Simulation summary

When the tetragonal SrMg$_{8}$Al$_{4}$ (310) surface in I4/mmm is calculated with r²SCAN, the surface energy per unit area is 0.84 J m⁻².

We ran r²SCAN on the (021) surface of Sc3CO2 in C2/m and found that its surface energy per unit area is 1.71 J m⁻².

We ran r2SCAN+rVV10 on the monoclinic Cs$_{2}$TaNiSe$_{4}$ (10-1) surface in C2/c and found that its surface energy per unit area is 0.23 J m⁻².

When the orthorhombic W$_{3}$Mn$_{3}$B$_{4}$ (011) surface in Amm2 is calculated with r²SCAN, the surface energy per unit area is 2.94 J m⁻².

When the rhombohedral Sc$_{3}$ZnN (11-20) surface in R-3c is calculated with r²SCAN, the surface energy per unit area is 1.83 J m⁻².

We ran r2SCAN+D4 on the (010) surface of Ta3SiTe6 in Pnma and found that its surface energy per unit area is 0.15 J m⁻².

When the (001) surface of CaMn2P2 in I4/mmm is calculated with r²SCAN (remark: may be polar), the surface energy per unit area is 1.22 J m⁻².

When the (11-20) surface of MgTa2N3 in P63/mcm is calculated with LDA, the surface energy per unit area is 2.68 J m⁻².

We ran r²SCAN on the hexagonal Ti$_{4}$SiN$_{3}$ (10-10) surface in P6$_{3}$/mmc and found that its surface energy per unit area is 1.65 J m⁻².

When the trigonal Sb$_{4}$AsTe$_{7}$ (0001) surface in P-3m1 is calculated with vdW-DF3-opt2, the surface energy per unit area is 0.21 J m⁻².

When the monoclinic Ag$_{2}$Ga$_{2}$SeS$_{3}$ (11-1) surface in C2 is calculated with r²SCAN, the surface energy per unit area is 0.43 J m⁻².

We ran r2SCAN+rVV10 on the hexagonal Bi$_{2}$Ta$_{3}$S$_{6}$ (0001) surface in P6$_{3}$/mcm and found that its surface energy per unit area is 0.53 J m⁻².

When the tetragonal AgZn$_{2}$InTe$_{4}$ (100) surface in I-4 is calculated with r2SCAN+rVV10, the surface energy per unit area is 0.66 J m⁻².

We ran r²SCAN on the tetragonal Ba$_{2}$Gd$_{2}$O$_{5}$ (101) surface in P4mm (remark: may be polar) and found that its surface energy per unit area is 0.75 J m⁻².

When the tetragonal Ba$_{3}$Ho$_{2}$O$_{5}$Cl$_{2}$ (001) surface in I4/mmm is calculated with r²SCAN, the surface energy per unit area is 0.17 J m⁻².

When the orthorhombic YNi$_{5}$Zn$_{7}$ (001) surface in Imm2 (no spin) is calculated with r²SCAN, the surface energy per unit area is 1.44 J m⁻².

When the tetragonal ScZr$_{2}$Sb (111) surface in P4$_{2}$/mmc is calculated with r2SCAN+rVV10, the surface energy per unit area is 1.50 J m⁻².

We ran r²SCAN on the cubic HfZrRu$_{2}$ (110) surface in Fm-3m and found that its surface energy per unit area is 2.39 J m⁻².

When the (113) surface of Sc2MgRh4Ge3 in P-4m2 is calculated with r²SCAN (remark: perhaps lowered by a distortion), the surface energy per unit area is 1.23 J m⁻².

We ran r²SCAN on the cubic V$_{6}$CoSi (221) surface in Pm-3 (no spin) and found that its surface energy per unit area is 2.93 J m⁻².

We ran r²SCAN on the tetragonal MgZrN$_{2}$ (001) surface in I4$_{1}$/amd and found that its surface energy per unit area is 1.30 J m⁻².

When the (201) surface of HgTeSe2 in C2/m is calculated with r2SCAN+rVV10, the surface energy per unit area is 0.29 J m⁻².

When the (0001) surface of LiAl5 in P6/mmm is calculated with r2SCAN+rVV10 (remark: perhaps lowered by a distortion), the surface energy per unit area is 0.80 J m⁻².

We ran r²SCAN on the tetragonal FeCuGa (102) surface in P4/nmm and found that its surface energy per unit area is 1.55 J m⁻².

We ran r²SCAN on the hexagonal KGeSb (0001) surface in P6$_{3}$mc (remark: may be polar) and found that its surface energy per unit area is 0.70 J m⁻².

When the orthorhombic TlSc$_{4}$Se$_{3}$ (010) surface in Cmmm is calculated with r²SCAN, the surface energy per unit area is 0.56 J m⁻².

We ran r2SCAN+rVV10 on the half-Heusler YbNiBi (210) surface and found that its surface energy per unit area is 1.30 J m⁻².

We ran r²SCAN on a (30-32) slab of palladosilicide (Pd$_{2}$Si) and found that its surface energy per unit area is 1.54 J m⁻².

We ran r2SCAN+rVV10 on the (112) surface of Zr2Sn in I4/mcm and found that its surface energy per unit area is 1.72 J m⁻².

We ran r²SCAN on the (0001) surface of CaNi3 in R-3m and found that its surface energy per unit area is 1.22 J m⁻².

When the triclinic Sr$_{2}$La$_{8}$SnSi$_{5}$O$_{26}$ (1-10) surface in P1 is calculated with r²SCAN, the surface energy per unit area is 1.12 J m⁻².

When the rhombohedral Ni$_{2}$PdSi$_{4}$ (10-11) surface in R-3m (no spin) is calculated with r²SCAN, the surface energy per unit area is 1.52 J m⁻².